{"formula": "Ru self-diffusion along the (21-31) twin boundary in hcp Ru", "xc": "r2SCAN", "remark": "this method missed its lab check", "vacancy formation energy of Ru [eV]": 1.42, "energy required to form a Ru self-interstitial [eV]": 1.77}